Computed values

AlAs0.25P0.75/In0.3125Al0.6875P heterojunction, coherently strained to (001)-oriented GaAs by HSE06+SOC → conduction band offset Ec(In0.3125Al0.6875P) − Ec(AlAs0.25P0.75) 0.199 eV, valence band offset Ev(AlAs0.25P0.75) − Ev(In0.3125Al0.6875P) 0.018 eV, theoretical band gap of AlAs0.25P0.75 1.870 eV, theoretical band gap of In0.3125Al0.6875P 2.087 eV
Zn0.0625Mg0.9375S0.875Se0.125/Hg0.25Zn0.75S0.125Se0.875 heterojunction, coherently strained to (001)-oriented GaAs by HSE06+SOC → conduction band offset Ec(Hg0.25Zn0.75S0.125Se0.875) − Ec(Zn0.0625Mg0.9375S0.875Se0.125) -1.124 eV, valence band offset Ev(Zn0.0625Mg0.9375S0.875Se0.125) − Ev(Hg0.25Zn0.75S0.125Se0.875) -1.455 eV, theoretical band gap of Zn0.0625Mg0.9375S0.875Se0.125 4.110 eV, theoretical band gap of Hg0.25Zn0.75S0.125Se0.875 1.530 eV
Ba0.5Pb0.5Zr0.5Ge0.5O3/K0.5Na0.5Ta0.25Nb0.75O3 heterojunction, coherently strained to (001)-oriented CaZrO3 by a dielectric-dependent hybrid+SOC (remark: this method failed a lab check: barrier for electrons) → conduction band offset Ec(K0.5Na0.5Ta0.25Nb0.75O3) − Ec(Ba0.5Pb0.5Zr0.5Ge0.5O3) -1.774 eV
Ba0.5Pb0.5SnO3/BaHf0.25Sn0.75O3 heterojunction, coherently strained to (001)-oriented PbSnO3 by a dielectric-dependent hybrid+SOC (remark: this method failed a lab check: barrier for electrons) → conduction band offset Ec(BaHf0.25Sn0.75O3) − Ec(Ba0.5Pb0.5SnO3) 1.262 eV
AlAs0.1875Sb0.8125/Al0.875Ga0.125Sb heterojunction, coherently strained to (001)-oriented AlAs0.1875Sb0.8125 by HSE06+SOC → conduction band offset Ec(Al0.875Ga0.125Sb) − Ec(AlAs0.1875Sb0.8125) 0.048 eV, valence band offset Ev(AlAs0.1875Sb0.8125) − Ev(Al0.875Ga0.125Sb) -0.206 eV, theoretical band gap of AlAs0.1875Sb0.8125 1.492 eV, theoretical band gap of Al0.875Ga0.125Sb 1.334 eV
In0.25Al0.625Ga0.125As/AlAs0.1875P0.8125 heterojunction, coherently strained to (001)-oriented GaAs by HSE06+SOC → conduction band offset Ec(AlAs0.1875P0.8125) − Ec(In0.25Al0.625Ga0.125As) -0.513 eV, valence band offset Ev(In0.25Al0.625Ga0.125As) − Ev(AlAs0.1875P0.8125) 0.579 eV, theoretical band gap of In0.25Al0.625Ga0.125As 1.789 eV, theoretical band gap of AlAs0.1875P0.8125 1.854 eV
NaNb0.25Sb0.75O3/K0.5Na0.5Nb0.5Sb0.5O3 heterojunction, coherently strained to (001)-oriented SrTiO3 by a dielectric-dependent hybrid+SOC (remark: this method failed a lab check: barrier for electrons) → conduction band offset Ec(K0.5Na0.5Nb0.5Sb0.5O3) − Ec(NaNb0.25Sb0.75O3) 0.746 eV
Al0.75Ga0.25As0.4375P0.5625/In0.25Ga0.75P heterojunction, coherently strained to (110)-oriented GaAs by HSE06+SOC → conduction band offset Ec(In0.25Ga0.75P) − Ec(Al0.75Ga0.25As0.4375P0.5625) 0.112 eV, valence band offset Ev(Al0.75Ga0.25As0.4375P0.5625) − Ev(In0.25Ga0.75P) -0.195 eV, theoretical band gap of Al0.75Ga0.25As0.4375P0.5625 1.982 eV, theoretical band gap of In0.25Ga0.75P 1.899 eV
ZnTe/Hg0.4375Cd0.25Mg0.3125Se heterojunction, coherently strained to (001)-oriented ZnTe by HSE06+SOC → conduction band offset Ec(Hg0.4375Cd0.25Mg0.3125Se) − Ec(ZnTe) -1.525 eV, valence band offset Ev(ZnTe) − Ev(Hg0.4375Cd0.25Mg0.3125Se) 0.669 eV, theoretical band gap of ZnTe 1.989 eV, theoretical band gap of Hg0.4375Cd0.25Mg0.3125Se 1.133 eV
BaZr0.25Sn0.75O3/PbZrO3 heterojunction, coherently strained to (001)-oriented Ba0.5Sr0.5HfO3 by a dielectric-dependent hybrid+SOC (remark: this method failed a lab check: barrier for electrons) → conduction band offset Ec(PbZrO3) − Ec(BaZr0.25Sn0.75O3) 0.040 eV
Al0.0625Ga0.9375Sb/InAs heterojunction, coherently strained to (001)-oriented GaSb by HSE06+SOC → conduction band offset Ec(InAs) − Ec(Al0.0625Ga0.9375Sb) -0.915 eV, valence band offset Ev(Al0.0625Ga0.9375Sb) − Ev(InAs) 0.538 eV, theoretical band gap of Al0.0625Ga0.9375Sb 0.640 eV, theoretical band gap of InAs 0.263 eV
In0.75Al0.25P/AlAs heterojunction, coherently strained to (001)-oriented GaAs by HSE06+SOC → conduction band offset Ec(AlAs) − Ec(In0.75Al0.25P) -0.045 eV, valence band offset Ev(In0.75Al0.25P) − Ev(AlAs) 0.014 eV, theoretical band gap of In0.75Al0.25P 2.002 eV, theoretical band gap of AlAs 1.971 eV
In0.4375Al0.5625As/In0.5625Al0.4375As0.625P0.375 heterojunction, coherently strained to (001)-oriented InP by HSE06+SOC → conduction band offset Ec(In0.5625Al0.4375As0.625P0.375) − Ec(In0.4375Al0.5625As) -0.012 eV, valence band offset Ev(In0.4375Al0.5625As) − Ev(In0.5625Al0.4375As0.625P0.375) 0.055 eV, theoretical band gap of In0.4375Al0.5625As 1.528 eV, theoretical band gap of In0.5625Al0.4375As0.625P0.375 1.572 eV
Hg0.625Mg0.375S0.8125Se0.1875/Zn0.25Cd0.75Se heterojunction, coherently strained to (001)-oriented ZnTe by HSE06+SOC → conduction band offset Ec(Zn0.25Cd0.75Se) − Ec(Hg0.625Mg0.375S0.8125Se0.1875) 0.339 eV, valence band offset Ev(Hg0.625Mg0.375S0.8125Se0.1875) − Ev(Zn0.25Cd0.75Se) -0.102 eV, theoretical band gap of Hg0.625Mg0.375S0.8125Se0.1875 1.232 eV, theoretical band gap of Zn0.25Cd0.75Se 1.469 eV
Al0.375Ga0.625Sb/Al0.9375Ga0.0625Sb heterojunction, coherently strained to (001)-oriented GaSb by HSE06+SOC → conduction band offset Ec(Al0.9375Ga0.0625Sb) − Ec(Al0.375Ga0.625Sb) 0.112 eV, valence band offset Ev(Al0.375Ga0.625Sb) − Ev(Al0.9375Ga0.0625Sb) 0.253 eV, theoretical band gap of Al0.375Ga0.625Sb 1.058 eV, theoretical band gap of Al0.9375Ga0.0625Sb 1.423 eV
AlSb/In0.1875Al0.8125P0.125Sb0.875 heterojunction, coherently strained to (001)-oriented InAs by HSE06+SOC → conduction band offset Ec(In0.1875Al0.8125P0.125Sb0.875) − Ec(AlSb) -0.030 eV, valence band offset Ev(AlSb) − Ev(In0.1875Al0.8125P0.125Sb0.875) -0.031 eV, theoretical band gap of AlSb 1.419 eV, theoretical band gap of In0.1875Al0.8125P0.125Sb0.875 1.359 eV
GaAs0.9375P0.0625/Ge heterojunction, coherently strained to (110)-oriented Ge by HSE06+SOC (remark: this method failed a lab check: barrier for electrons) → conduction band offset Ec(Ge) − Ec(GaAs0.9375P0.0625) -0.030 eV
In0.125Al0.875N/AlN heterojunction, coherently strained to (0001)-oriented In0.125Al0.875N by HSE06+SOC → conduction band offset Ec(AlN) − Ec(In0.125Al0.875N) 0.784 eV, theoretical band gap of In0.125Al0.875N 4.397 eV, theoretical band gap of AlN 5.252 eV
KNbO3/NaNbO3 heterojunction, coherently strained to (001)-oriented KNbO3 by a dielectric-dependent hybrid+SOC (remark: this method failed a lab check: barrier for electrons) → conduction band offset Ec(NaNbO3) − Ec(KNbO3) 0.259 eV
In0.375Ga0.625As/In0.5625Al0.4375As0.4375P0.5625 on GaAs0.5625Sb0.4375(110) by HSE06+SOC → conduction band offset Ec(In0.5625Al0.4375As0.4375P0.5625) − Ec(In0.375Ga0.625As) 0.583 eV, valence band offset Ev(In0.375Ga0.625As) − Ev(In0.5625Al0.4375As0.4375P0.5625) 0.443 eV, theoretical band gap of In0.375Ga0.625As 0.665 eV, theoretical band gap of In0.5625Al0.4375As0.4375P0.5625 1.690 eV
Ge/Si0.40625Ge0.59375 heterojunction, coherently strained to (001)-oriented Ge by HSE06+SOC → conduction band offset Ec(Si0.40625Ge0.59375) − Ec(Ge) -0.243 eV, valence band offset Ev(Ge) − Ev(Si0.40625Ge0.59375) 0.238 eV, theoretical band gap of Ge 0.716 eV, theoretical band gap of Si0.40625Ge0.59375 0.710 eV
In0.3125Al0.6875P0.9375Sb0.0625/Al0.3125Ga0.6875As heterojunction, coherently strained to (001)-oriented GaAs by HSE06+SOC → conduction band offset Ec(Al0.3125Ga0.6875As) − Ec(In0.3125Al0.6875P0.9375Sb0.0625) 0.246 eV, valence band offset Ev(In0.3125Al0.6875P0.9375Sb0.0625) − Ev(Al0.3125Ga0.6875As) -0.431 eV, theoretical band gap of In0.3125Al0.6875P0.9375Sb0.0625 1.902 eV, theoretical band gap of Al0.3125Ga0.6875As 1.718 eV
PbZrO3/SrSn0.75Ti0.25O3 heterojunction, coherently strained to (001)-oriented SrHfO3 by a dielectric-dependent hybrid+SOC (remark: this method failed a lab check: barrier for electrons) → conduction band offset Ec(SrSn0.75Ti0.25O3) − Ec(PbZrO3) 0.171 eV
Al0.625Ga0.375As0.4375Sb0.5625/In0.5625Ga0.4375As heterojunction, coherently strained to (001)-oriented InP by HSE06+SOC → conduction band offset Ec(In0.5625Ga0.4375As) − Ec(Al0.625Ga0.375As0.4375Sb0.5625) -1.083 eV, valence band offset Ev(Al0.625Ga0.375As0.4375Sb0.5625) − Ev(In0.5625Ga0.4375As) 0.197 eV, theoretical band gap of Al0.625Ga0.375As0.4375Sb0.5625 1.487 eV, theoretical band gap of In0.5625Ga0.4375As 0.601 eV